Cu2Sb-type manganese aluminum germanide (P4/nmm, No. 129), Ni-for-Al substitution (Ni_Al), 1 in 8
functional: r2SCAN
substitution energy: 0.5 eV

MgPbSnSe3 (P3m1), Li substituting for Sn, 1 in 4
functional: HSE06
calculated widest gap near the Fermi level: 0.578 eV
calculated gap between filled and empty levels: 0.000 eV

Y2RuF2 (I4/mmm), (100) surface, 7.0 Å film
functional: BEEF-vdW
density of states within about 0.2 eV of the Fermi level: 0.180 states/eV per atom

Mg2La4Ir5RhGa8 (I-42m, No. 121)
functional: r2SCAN
calculated band gap: 0.0 eV

CaMnIrGe2 (I-4m2)
functional: HSE06
magnetic moment: 0.7 μB/atom

CaMnGe2O7 (C2, No. 5), neutral Ar in an interstitial position (Ar_i), 33-atom cell
functional: HSE06
net spin moment of the cell: 9 μB
largest spin moment on one atom: 2.754 μB

Ti5MoC4Si2 (P3m1, No. 156), neutral Ti-on-Mo antisite (Ti_Mo), 48-atom cell, from the pure elements
functional: SevenNet-l3i5 (machine-learned potential)
formation energy: -1.6 eV

CoAsO4 (Imma, No. 74), (1 1 0)-oriented surface, 4.0 Å film
functional: HSE06
calculated band gap: 3.4 eV